formula & system & functional & remark & result \\
\hline
the reaction Ni(CH2CHCH2)(Cp)* → Ni(CH2CCH2)(Cp)* + H* on Si-terminated NiSi2(111) precovered with 15.6 Ni per nm² & 1.15 nm² cell & harmonic transition-state theory on r2SCAN+rVV10//rev-vdW-DF2 & the same calculation in rev-vdW-DF2 missed its lab check on clean surfaces' barriers; may be too fast, as any rise to the separated fragments isn't counted & log10(k1/s⁻¹), forward step, T = 200 °C 2.1; log10(k1/s⁻¹), forward step, T = 300 °C 4.0; log10(k1/s⁻¹), forward step, T = 400 °C 5.4; log10 of the reactive uptake coefficient per gas-surface collision at T = 300 °C 0.0 \\
conversion of adsorbed AlH(CH3)2Cl and adsorbed RuCl3 into adsorbed Al(CH3)2Cl and adsorbed RuHCl3 on Al/Ru-terminated RuAl(110) & - & harmonic transition-state theory on r2SCAN+rVV10//rev-vdW-DF2 & the same calculation in rev-vdW-DF2 missed its lab check on barriers; an earlier saddle may be higher; the slab's lower magnetic state isn't used & lg(kf/s⁻¹) at 200 °C, site-normalised, unit coverages 12.9; lg(kf/s⁻¹) at 300 °C, site-normalised, unit coverages 12.6; lg(kf/s⁻¹) at 400 °C, site-normalised, unit coverages 12.4; log10 of the reverse rate constant in s⁻¹ at 300 °C, per site at unit coverages 7.8 \\